Crystal	Case	Theory	Remark	Result
a Si vacancy near the interface of SiO2 on 4H-SiC(1-100)	2.1 Å into the 4H-SiC from interface 2, at a site bonded to 4 C	HSE06	one site in one model; the defect moves or rebonds away from this site; includes a wider rearrangement of the stack; this method missed its lab check	vertical (+2 → +1) level relative to the valence band maximum of 4H-SiC 1.56 eV; structural relaxation energy after vertical charging, q = +2 to q = +1 0.40 eV; vertical (+1 → +2) level relative to the valence band maximum of 4H-SiC 0.75 eV; structural relaxation energy after vertical charging, q = +1 to q = +2 0.41 eV; configuration-coordinate difference ΔQ between the +2 and +1 charge states 0.8 amu^½ Å
missing C atom near the Al$_2$O$_3$/4H-SiC(0001) interface	5.9 Å into the 4H-SiC from interface 2, the C face, (000-1), of 4H-SiC against Al2O3, at a site bonded to 4 Si	HSE06	one site in one model; a metastable level; this method missed its lab check; includes rebonding	vertical (0 → -1) level relative to the valence band maximum of 4H-SiC 3.36 eV; structural relaxation energy after vertical charging, q = 0 to q = -1 0.51 eV; vertical (-1 → 0) level relative to the valence band maximum of 4H-SiC 2.11 eV; structural relaxation energy after vertical charging, q = -1 to q = 0 0.74 eV; configuration-coordinate difference ΔQ between the 0 and -1 charge states 2.2 amu^½ Å